Calculated properties

Within MACE-MPA-0 (machine-learned potential), CsO4I (I41/amd) is found to have a bulk modulus of 13 GPa.
A neutral manganese vacancy defect (v_{Mn}) (next to 8 Al and 4 Mn) in ordered MnGa0.25Al0.75 (Pmmm) (relative to the pure elements, supercell of 32 atoms) was studied in r²SCAN, where its formation energy equals 1.63 eV.
Zr4NiGa (P4/mcc) was studied in r²SCAN, where its density equals 7.031 g/cm³, its mean distance to the nearest neighbour equals 2.729 Å, its lattice constant a equals 6.617 Å, its lattice constant c equals 5.322 Å and its mean distance from Ga to its 10 nearest neighbours equals 2.836 Å.
A (110) slab of Zr3AlN (Cmcm) (9.6-Å-thick slab) was studied in r²SCAN+SOC (remark: doubtful: it includes the strain energy of another functional's geometry), where its surface energy equals 2.16 J/m2.
Within r²SCAN, a (110) slab of Co2Pd2Ni (I4mm) (5.5-Å-thick slab) is found to have a calculated band gap of 0.00 eV.
A neutral silver vacancy defect (v_{Ag}) in Co4Ni3Ag (P2/m) (relative to the pure elements, supercell of 32 atoms) was studied in GGA-PBEsol, where its formation energy equals 0.27 eV.
Within LDA, a (110) slab of PtPd8As2 (C2/m) (11.5-Å-thick slab) is found to have a density of states within about 0.2 eV of the Fermi level of 0.675 states/eV per atom.
Within PET-OMat-S (machine-learned potential), a neutral Al-on-Y antisite (4-fold site) in Y5InAl2 (Fmmm) (32-atom cell, from the pure elements) is found to have a formation energy of 0.05 eV.
Within r²SCAN, the (10-10) surface of Ba4SiGe (R-3m) (9.6 Å film) is found to have a calculated band gap of 0.00 eV.
Within GGA-PBEsol, a chlorine dopant on an oxygen site (Cl_{O}) in ferric vanadate (I-4m2) (1-in-16 replacement) (remark: doubtful: the moment doesn't fit the electron count, so bands are partly filled on this k-mesh) is found to have a net spin moment of the cell of 0.513 μB and a largest spin moment on one atom of 3.463 μB.
Within r²SCAN, a (110) slab of FePt2Au (P4/mmm) (7.8-Å-thick slab) is found to have a surface energy of 1.80 J/m2.
An aluminum dopant on a cobalt site (Al_{Co}) in B20 cobalt monosilicide (P213) (Al doping level: 12.5%) was studied in r²SCAN, where its calculated gap between filled and empty levels equals 0.000 eV.
Within GGA-PBEsol, a bismuth dopant on a tungsten site (Bi_{W}) (11-fold site) in WAl4 (P1) (1-in-6 replacement) is found to have a density of states within about 0.4 eV of the Fermi level of 0.314 states/eV per atom.
The (10-10) surface of Fe7Co2 (P-3m1) (3.4 Å film) was studied in GGA-PBEsol, where its largest spin moment on one atom equals 2.832 μB.
Within r²SCAN, a neutral Si vacancy in Cs2SiS3 (C2/m) (36-atom cell) is found to have a net spin moment of the cell of 2 μB and a largest spin moment on one atom of 0.485 μB.
A neutral In vacancy (site 4 of 7) in In7P3As4 (R3m) (42-atom cell, from the pure elements) was studied in MACE-MPA-0 (machine-learned potential), where its formation energy equals 2.54 eV.
A slab cut parallel to the (10-10) plane of Zr6Ga2Al (about 13 Å thick, orientation given in the ordered crystal's axes, with silicon in place of the outermost gallium) was studied in HSE, where its density of states within about 0.2 eV of the Fermi level equals 0.934 states/eV per atom.
A (11-20) slab of ScNi2Sb (P63/mmc) (10.5-Å-thick slab) was studied in r²SCAN, where its mean distance to the nearest neighbour equals 2.549 Å, its distance between the film's outermost nuclei equals 8.685 Å and its shortest distance between two atoms equals 2.464 Å.
Within PET-OMat-S (machine-learned potential), the (11-20) surface of SrCaNi3 (P3m1) (8.0 Å film) is found to have a surface energy of 0.85 J/m2.
Within r²SCAN, a neutral calcium vacancy defect (v_{Ca}) in ordered CaIr2Ga1.5Al0.5 (P-4m2) (relative to the pure elements, supercell of 30 atoms) is found to have a formation energy of 4.19 eV.
A neutral oxygen vacancy defect (v_{O}) in Cs2OsO2F4 (C2/m) (36-site supercell) was studied in r²SCAN+D3(BJ)-ATM (remark: doubtful: differences from other cells or methods may come from unequal k-meshes, smearings or other settings), where its largest spin moment on one atom equals 0.829 μB.
Within r²SCAN, a (110) slab of Fe6Co (I4/mmm) (5.9-Å-thick slab) is found to have a mean distance to the nearest neighbour of 2.434 Å, a distance between the film's outermost nuclei of 4.083 Å and a shortest distance between two atoms of 2.391 Å.
Within vdW-DF-cx, a neutral Ag vacancy in Ca2RuAgO6 (R3) (40-atom cell, from the pure elements) (remark: doubtful: it includes the strain energy of another functional's geometry) is found to have a formation energy of 1.37 eV.
Within r²SCAN+SOC, TiSi4TaC6 (P3m1) is found to have a density of states within about 0.4 eV of the Fermi level of 0.165 states/eV per atom.